DFT results

* a-SiCN:H with 39 at.% H (modeled as Si₃₆N₂₂C₂₈H₅₄), reaction Si-H + H2O → Si-OH + H2 of one molecule with one Si-H bond, at one 1.49 Å bond picked as typical, with the attacked Si bonded to 1 H, 1 N and 2 C, and the leaving H to 1 Si: PBE0-D3(BJ) on r2SCAN+rVV10 geometries (remark: not checked against measurements; the glass is a bond-switching model) energy of the molecular precursor state relative to the gas-phase molecule plus the empty glass -0.64 eV
* B/P co-doped amorphous silica (3 B and 2 P per 14 Si, Si₂₈B₆P₄O₇₅ supercell), reaction P=O + HF → P(F)-OH of one molecule with one P=O bond, at one 1.45 Å bond picked as typical, with the attacked P bonded to O at 1.45, O at 1.57, O at 1.57 and O at 1.58 Å, and the double bond's O to P at 1.45 Å, the 1st of 2 such: r2SCAN on r2SCAN+rVV10 geometries (remark: not checked against measurements; the glass is a bond-switching model) energy of the molecular precursor state relative to the gas-phase molecule plus the empty glass -0.56 eV
* phosphosilicate glass (P/Si molar ratio 0.125, simulated as Si₃₂P₄O₇₄), reaction P-O + HF → P-F + H-O of one molecule with one P-O bond, at one 1.58 Å bond picked for a low transition state, with the attacked P bonded to 4 O, and the leaving O to 2 P at an angle of 132° to the bond: r2SCAN+rVV10 (remark: not checked against measurements; the glass is a bond-switching model; other bonds change too; the molecule is no longer intact at the start) energy of the molecular precursor state relative to the gas-phase molecule plus the empty glass -0.42 eV
* amorphous SiBCN network in which 8% of the atoms are hydrogen (simulation cell Si₂₈B₂₄N₅₄C₈H₁₀), reaction Si-N + H2 → Si-H + H-N of one molecule with one Si-N bond, at one 1.74 Å bond picked as typical, with the attacked Si bonded to 4 N, and the leaving N to 1 B and 2 Si at angles of 116° and 121° to the bond: rev-vdW-DF2 on r2SCAN+rVV10 geometries (remark: not checked against measurements; the glass is a bond-switching model; other bonds change too; this glass's gap and easiest reactions may be those of defects) energy of the molecular precursor state relative to the gas-phase molecule plus the empty glass 0.44 eV